Task: estimate the PW6B95-D3(BJ)//ωB97X-D3(BJ) result for the reactant complex of the gas-phase oxidative addition Rh(Me-amd)(CO) + H2O → RhH(Me-amd)(OH)(CO) (singlet; Me-amd: N,N'-dimethylacetamidinate) (remark: not checked against measurements).
Answer: relative enthalpy at 298 K (vs. separated reactants) -76.0 kJ mol⁻¹

Task: estimate the PBE0-D3(BJ)//ωB97X-D3(BJ) result for the reactant complex of the gas-phase ligand exchange CoCp2 + AlH3 → CoHCp + AlH2Cp (doublet) (remark: not checked against measurements).
Answer: relative enthalpy at 298 K (vs. separated reactants) -23.3 kJ mol⁻¹

Task: estimate the ωB97M-V//ωB97X-D3(BJ) result for the precursor complex for gas-phase formation of VH(BH₂O)Cl₃ by addition of VOCl₃ and BH₃ (spin-zero state) (remark: not checked against measurements).
Answer: relative enthalpy at 298 K (vs. separated reactants) -56.9 kJ mol⁻¹

Q: What does r2SCAN-D4//ωB97X-D3(BJ) give for the reactant-side complex (gas-phase ligand exchange, RhCl(CO)₂ + Zn(C₂H₅)₂ → Rh(C₂H₅)(CO)₂ + Zn(C₂H₅)Cl) (spin-zero state) (remark: not checked against measurements)?
A: The relative enthalpy at 298 K (vs. separated reactants) is -90.7 kJ mol⁻¹.

Task: estimate the ωB97M-V//ωB97X-D3(BJ) result for an intermediate of the gas-phase protolysis TaI5 + N2H4 → Ta(NH2NH)I4 + HI (singlet, whose only reacting bonds are the old H-N and the new Ta-N) (remark: not checked against measurements).
Answer: relative enthalpy at 298 K (vs. separated reactants) -67.4 kJ mol⁻¹

Task: estimate the r2SCAN-D4//ωB97X-D3(BJ) result for the reactant complex of the gas-phase reaction MoCl5 + Si(O)(OSiH3)2 → Mo(OSiCl(OSiH3)2)Cl4 (doublet; second reactant: a molecular model of a silanone, which is an Si=O; surface modeled: silica) (remark: not checked against measurements).
Answer: relative enthalpy at 298 K (vs. separated reactants) -67.4 kJ mol⁻¹

Task: estimate the PBE0-D3(BJ)//ωB97X-D3(BJ) result for the reactant complex of the gas-phase silylation Cu(iPr-amd) + Si2H6 → Cu(SiH3) + SiH3N(C(CH3)(NCH(CH3)2))(CH(CH3)2) (singlet; iPr-amd: N,N'-diisopropylacetamidinate) (remark: not checked against measurements).
Answer: relative enthalpy at 298 K (vs. separated reactants) -109.8 kJ mol⁻¹

Q: What does PW6B95-D3(BJ)//ωB97X-D3(BJ) give for the product complex of the gas-phase reaction Hf(CH3O)(MeCp)2(CH3) + Si(NH2)4 → Hf(NHSi(NH2)3)(MeCp)2(CH3) + CH3OH (singlet; second reactant: a molecular model of an amino group; surface modeled: silicon nitride) (remark: not checked against measurements)?
A: The relative enthalpy at 298 K (vs. separated reactants) is 21.2 kJ mol⁻¹.

Q: What does PW6B95-D3(BJ)//ωB97X-D3(BJ) give for the reactant complex of the gas-phase oxidative addition Co(CH2CHCH2)(CO)2 + SiH2Cl2 → Co(CH2CHCH2)(SiH2Cl)Cl(CO)2 (singlet) (remark: not checked against measurements)?
A: The relative enthalpy at 298 K (vs. separated reactants) is -38.4 kJ mol⁻¹.

Q: What does ωB97M-V//ωB97X-D3(BJ) give for an intermediate of the gas-phase ligand exchange Rh(CH2CHCH2)3 + AlI3 → Rh(CH2CHCH2)2I + Al(CH2CHCH2)I2 (singlet, with both the old and the new bonds) (remark: not checked against measurements)?
A: The relative enthalpy at 298 K (vs. separated reactants) is -105.3 kJ mol⁻¹.

Q: What does r2SCAN-D4//ωB97X-D3(BJ) give for a gas-phase oxidative-addition intermediate (reactants Mo(CO)₅ + SiH₄, product MoH(SiH₃)(CO)₅) (spin singlet, original and newly formed bonds coexisting) (remark: not checked against measurements)?
A: The relative enthalpy at 298 K (vs. separated reactants) is -73.7 kJ mol⁻¹.

Q: What does PW6B95-D3(BJ)//ωB97X-D3(BJ) give for the product complex of the gas-phase silylation WH2Cp2 + SiH4 → WH2(SiH3)Cp + CpH (singlet) (remark: not checked against measurements; strong spin-orbit coupling is left out)?
A: The relative enthalpy at 298 K (vs. separated reactants) is -4.9 kJ mol⁻¹.

Task: estimate the ωB97M-V//ωB97X-D3(BJ) result for the reactant complex of the gas-phase abstraction Si(CH3)3(N(CH3)2) + OH → Si(CH3)3(N(CH2)(CH3)) + H2O (2S+1 = 2) (remark: not checked against measurements).
Answer: relative enthalpy at 298 K (vs. separated reactants) -33.7 kJ mol⁻¹

Task: estimate the PW6B95-D3(BJ)//ωB97X-D3(BJ) result for the reactant complex of the gas-phase insertion MoH2Cp2 + SiH2 → MoH(SiH3)Cp2 (spin-zero state) (remark: not checked against measurements).
Answer: relative enthalpy at 298 K (vs. separated reactants) -111.8 kJ mol⁻¹

Task: estimate the PW6B95-D3(BJ)//ωB97X-D3(BJ) result for a ligand-exchange intermediate for HfF₄(g) + Al(CH₃)₂Cl(g) → HfClF₃(g) + Al(CH₃)₂F(g) (spin singlet, original and newly formed bonds coexisting) (remark: not checked against measurements).
Answer: relative enthalpy at 298 K (vs. separated reactants) -117.8 kJ mol⁻¹

Task: estimate the PBE0-D3(BJ)//ωB97X-D3(BJ) result for the reactant complex of the gas-phase oxidative addition Ir(EtCp) + HCl → IrH(EtCp)Cl (multiplicity = 3) (remark: not checked against measurements; strong spin-orbit coupling is left out).
Answer: relative enthalpy at 298 K (vs. separated reactants) -87.5 kJ mol⁻¹